We ran r2SCAN+rVV10 on ZnSn2Sb [I-42d] and found that its cell volume per atom is 31.4 Å3/atom.

We ran r²SCAN on Hf2TiO6 [#15] and found that its self-trapping energy EST for electrons is 0.78 eV, its self-trapped electron level depth is 1.70 eV and its self-trapping energy of a metal- or metalloid-centered electron polaron is 0.78 eV.

We ran r2SCAN+rVV10 on brannerite-type MgV2O6 and found that its G-modulus is 52 GPa and its Young's modulus E is 132 GPa.

We ran r²SCAN on a (10-10)-oriented NaSnP surface [#186] and found that its γ_surf is 0.62 J/m².

When the (10-11) surface of Na2Ca11Mg21Ga2O36 [P3m1] is calculated with r²SCAN, the γ_surf is 1.83 J/m².

When In2Si2O7 [C2/m] is calculated with r2SCAN+rVV10, the computed smallest valence-to-conduction band separation at the same k-point is 3.63 eV.

We ran r²SCAN on a (100)-oriented CaGa4 surface [#12] and found that its γ_surf is 0.60 J/m².

We ran the study of adsorption in HSE06+D4 (starting from r2SCAN's structures) on a (100)-oriented BiAuTe surface [#198] and found that its energy of adsorption of COOH from the D4-corrected HSE06 hybrid functional is -0.39 eV, its energy of adsorption of HCOO from the D4-corrected HSE06 hybrid functional is -1.05 eV and its ΔEad(COOH) − ΔEad(HCOO) from D4-corrected HSE06 is 0.65 eV.

When the (310) surface of LaI2Cl [I4/m] is calculated with r2SCAN+rVV10, the γ_surf is 0.25 J/m².

When InSb [#164] is calculated with r2SCAN+rVV10, the net spin moment is 0.00 Bohr magnetons per atom.

When a (-111)-oriented La16CuNi7O32 surface [#2] (on: anion) is calculated with r2SCAN+U, the H adsorption energy at an anion site is -1.35 eV.

When the (110) surface of AgCd2AlS4 [I-42m] is calculated with r²SCAN, the γ_surf is 0.52 J/m².

In the lab, As2O5 (P212121) shows a formation enthalpy of -1.369 eV/atom. We ran r2SCAN+rVV10 on As2O5 [#14] and found that its ΔEf is -1.21 eV per atom.

We ran r²SCAN on GeMoO4 [#109] and found that its largest site-resolved magnetic moment is 1.09 Bohr magnetons, its μ_0M_s is 0.37 T, its unsigned degree of spin polarisation at EF is 100 % and its energy gain of the FM state over the most stable alternative spin configuration is 9 meV per magnetic atom.

In the lab, Lu2V2O7 (Fd-3m) shows a saturation moment per atom of 0.169 μB (pyrochlore, 4.2 K). We ran r2SCAN+U on pyrochlore Lu2V2O7 [Fd-3m] and found that its net spin moment is 0.18 Bohr magnetons per atom.

We ran GGA-PBEsol on a (10-12)-oriented Th2O2S surface [#164] and found that its work function Φ is 2.71 eV.

We ran r²SCAN on Ca2PtSi [#63] and found that its D_calc is 5.76 g/cm^3, its formation energy with respect to competing phases is 66 meV per atom, its E_coh per atom is 4.47 eV per atom and its total DOS at the Fermi energy is 0.23 per eV per atom.

When CrOF [P-3] is calculated with r2SCAN+U+rVV10, the bulk modulus is 68 GPa.

We ran r2SCAN+rVV10 on NaAlSnP2 [#160] and found that its net spin moment is 0.00 Bohr magnetons per atom.

In the lab, TiO (phase not stated) shows a density of 4.93 g/cm³ and a cohesive energy of 1238.8 kJ/mol (enthalpy of atomisation at 298.15 K). When TiO [#189] is calculated with r²SCAN, the D_calc is 5.17 g/cm^3, the formation energy with respect to competing phases is -70 meV per atom, the E_coh per atom is 6.57 eV per atom and the total DOS at the Fermi energy is 0.09 per eV per atom.

When Nb3SiSe6 [#62] is calculated with r2SCAN+rVV10, the D_calc is 5.97 g/cm^3, the formation energy with respect to competing phases is -14 meV per atom, the E_coh per atom is 5.08 eV per atom and the total DOS at the Fermi energy is 0.33 per eV per atom.

We ran r2SCAN+U+rVV10 on TlFe(CO3)(SeO3) [#159] and found that its ΔEf is -1.29 eV per atom.

We ran r²SCAN on NbOsSi2 [Pbam] and found that its cell volume per atom is 14.5 Å3/atom.

We ran r²SCAN on a (010)-oriented Zr2Si3Te surface [#63] (remark: on (010), next to Te and Zr) and found that its H2 dissociation barrier starting from the gas-phase molecule at the r2SCAN level is 2.03 eV and its H2 dissociation TS energy (r2SCAN) is 2.03 eV.